Computed values

Within r²SCAN, dilute F at the C position (FC) in α-ditantalum carbide (P-3m1) is found to have a dissolution enthalpy under solute-saturated conditions of 3.54 eV and a ΔV of 1.5 Å³ per solute atom. Within r²SCAN, a dilute Co dopant in rhombohedral YNi12B6 (R-3m) (remark: it replaces Ni) is found to have a dissolution enthalpy under solute-saturated conditions of 0.03 eV and a ΔV of -0.2 Å³ per solute atom. A dilute Mg dopant in tetragonal moly disilicide was studied in r²SCAN (remark: it replaces Si), where its dissolution enthalpy under solute-saturated conditions equals 0.97 eV and its ΔV equals 5.0 Å³ per solute atom. Within r²SCAN, a dilute Al dopant in hexagonal WRu3 (P-6m2) (remark: it replaces Ru) is found to have a dissolution enthalpy under solute-saturated conditions of 0.66 eV and a ΔV of 0.8 Å³ per solute atom.